First-principles data

- LaTa2Ge2 (space group I4/mmm): r2SCAN+rVV10 elongation of the Wulff shape 1, equilibrium crystal shape (ECS) flatness 1.242, area fraction of the dominant facet family in the Wulff shape 43 %, average surface energy γ_avg of the Wulff particle 1.95 J/m^2, E_f of a 5 nm nanoparticle -0.293 eV atom⁻¹, sphericity of the Wulff shape 0.95
- MgMn2O4 (space group I41/amd): r2SCAN meta-GGA elongation of the Wulff shape 1, equilibrium crystal shape (ECS) flatness 1.44, average surface energy γ_avg of the Wulff particle 1.26 J/m^2, E_f of a 5 nm nanoparticle -2.242 eV atom⁻¹, {001} Wulff area fraction 32.1 %
- MnB4 (manganese tetraboride) (space group Pnnm): r2SCAN meta-GGA elongation of the Wulff shape 1.35, equilibrium crystal shape (ECS) flatness 1.22, area fraction of the dominant facet family in the Wulff shape 49 %, average surface energy γ_avg of the Wulff particle 2.542 J/m^2, E_f of a 5 nm nanoparticle -0.083 eV atom⁻¹, sphericity of the Wulff shape 0.90
- TaMoN (space group P4/nmm): r2SCAN meta-GGA elongation of the Wulff shape 1, equilibrium crystal shape (ECS) flatness 1.74, area fraction of the dominant facet family in the Wulff shape 47 %, average surface energy γ_avg of the Wulff particle 2.10 J/m^2, E_f of a 5 nm nanoparticle -0.649 eV atom⁻¹, sphericity of the Wulff shape 0.82